Simulation summary

1. NbWMo6 in P4/mmm, neutral niobium vacancy (VNb), 32-atom supercell, referenced to the pure elements: DFT-PBEsol E_f 3.84 eV
2. CaInBr3 in Cmcm, (010)-oriented surface, slab thickness = 13.8 Å: DFT-PBEsol electron affinity 2.96 eV
3. TaWMo2Se8 in Cm, niobium at the molybdenum position (NbMo) (site 1 of 2), 1 of 4 replaced: HSE06+D3(BJ) (remark: doubtful: the cells may differ in a second way, such as a distortion that only some of them made, so their differences needn't come from the stated change) density of states within about 0.4 eV of the Fermi energy 0.275 states/eV per atom
4. NbRh2Al, film, in (110) orientation,, around 8 Å in thickness: BEEF-vdW density of states within about 0.2 eV of the Fermi energy 0.833 states/eV per atom
5. Y3As2Bi in P-3m1, (10-10)-oriented surface, slab thickness = 3.6 Å: DFT-r2SCAN average nearest-neighbor distance ⟨dNN⟩ 2.707 angstrom, separation of the film's two opposite outermost atomic planes 3.345 angstrom, shortest interatomic distance d_min 2.598 angstrom
6. SrPbCrReO6 in F-43m: MACE-MPA-0 (machine-learned potential) cell volume per atom 12.7 Å³/atom
7. Pd3Cu5 in Cmmm, neutral palladium vacancy (VPd) (next to 8 Cu and 4 Pd), 32-atom host supercell, Cu-rich regime: DFT-r2SCAN E_f 1.14 eV
8. La2ScAlO6 in R3: DFT-HSE06 calculated largest energy gap near the Fermi level 5.738 eV, calculated electronic gap between occupied and empty levels 5.738 eV
9. BaAgI3 in C2/m, (001)-oriented surface, slab thickness = 5.1 Å: DFT-PBEsol electron affinity 2.83 eV
10. ZrMoCN in P3: HSE12s density of states within about 0.4 eV of the Fermi energy 0.367 states/eV per atom
11. YAgSnTe3 in P21/m: r²SCAN+SOC (remark: doubtful: it includes the strain energy of another functional's geometry) formation energy per atom -0.76 eV/atom
12. Cs2TiClBr5 in I4mm: DFT-PBEsol cell volume per atom 32.8 Å³/atom
13. Ba3AlSb2SO8 in P-1, two solute atoms near each other: DFT-PBEsol density of states within about 0.4 eV of the Fermi energy 0.096 states/eV per atom
14. GeS, neutral sulfur vacancy (VS) in a sheet, 32-atom host supercell, Ge-rich regime: PET-OMat-S (machine-learned potential) E_f 1.84 eV
15. Sc3Ru4Si in P4/mmm, neutral scandium vacancy (VSc) (14-fold site), calculated in a cell of 32 atoms: DFT-r2SCAN average outward displacement of the defect's nearest neighbors -0.036 angstrom, maximum host-atom displacement Δr_max 0.094 angstrom
16. TiSn4S2Se8 in P3m1: r²SCAN+D3(BJ) calculated largest energy gap near the Fermi level 0.327 eV, calculated electronic gap between occupied and empty levels 0.327 eV
17. Ti2NiZn5 in I4/mmm, (100)-oriented surface, slab thickness = 3.8 Å: DFT-HSE06 density of states within about 0.2 eV of the Fermi energy 0.369 states/eV per atom, highest spin magnetic moment among all atomic sites 1.217 μB
18. ZrNb3V8 in P3m1: AM05 density of states within about 0.4 eV of the Fermi energy 1.212 states/eV per atom
19. Au2Ga5, film, in (001) orientation,, around 10 Å in thickness, indices relative to the ordered structure's axes, outermost Au exchanged for Hg: DFT-PBEsol calculated Eg 0.00 eV
20. Ti3FeN in Cmcm, phosphorus at the nitrogen position (PN), 1 of 6 replaced: DFT-r2SCAN density of states within about 0.4 eV of the Fermi energy 0.625 states/eV per atom
21. Cd3Zn3Se2Te4 in Pm, phosphorus at the selenium position (PSe) (next to 4 Cd), 1 of 4 replaced: DFT-r2SCAN a-axis lattice constant 7.510 angstrom, lattice parameter b 4.354 angstrom, unit-cell edge length c 10.77 angstrom, avg. dopant–NN distance (4 neighbors) 2.500 angstrom, relative change in mean atomic volume -1.168 %
22. CoNi7Ge4 in Pm, neutral nickel vacancy (VNi) (site 5 of 7), calculated in a cell of 24 atoms: DFT-PBEsol density of states within about 0.4 eV of the Fermi energy 0.504 states/eV per atom
23. Y2Pd2In in P4/mbm, (100)-oriented surface, slab thickness = 3.8 Å: r²SCAN+SOC (remark: doubtful) density of states within about 0.2 eV of the Fermi energy 0.696 states/eV per atom
24. NbMo2Se6 in Cm, 2D slab, 1-layer slab: rVV10 calculated Eg 0.00 eV
25. In2Te5 in C2/m: r²SCAN+D3(BJ) formation energy per atom -0.31 eV/atom; vs observed: In2Te5 (phase not stated): formation enthalpy = -175.3 kJ/mol (298.15 K)
26. Ba2BiTaO6 in R-3, aluminum at the tantalum position (AlTa), 1 of 4 replaced: DFT-HSE06 (remark: doubtful: it includes the strain energy of another functional's geometry) ΔE_sub 4.32 eV
27. Zn7Ga3 in P-1: DFT-r2SCAN a-axis lattice constant 3.826 angstrom, lattice parameter b 4.974 angstrom, unit-cell edge length c 8.558 angstrom
28. Be2SnSiSbAs3 in P1: DFT-r2SCAN transverse sound velocity vt of the polycrystalline aggregate 3.168 km/s, Debye temperature derived from elastic moduli 372.5 K
29. La2Pt4AlGe3 in P-4m2, neutral La vacancy, 30-atom cell, from the pure elements: DFT-HSE06 (remark: doubtful: it includes the strain energy of another functional's geometry) E_f 4.80 eV
30. GeSiCSn in Pmc21: DFT-PBEsol density of states within about 0.4 eV of the Fermi energy 0.089 states/eV per atom
31. CaCu2Ge in P63/mmc, (10-10)-oriented surface, slab thickness = 3.6 Å: HSEsol (remark: doubtful) density of states within about 0.2 eV of the Fermi energy 0.247 states/eV per atom
32. Y2Pd2Cu3 in C2/m, (100) surface, 8.9 Å film: DFT (LDA) work function 3.18 eV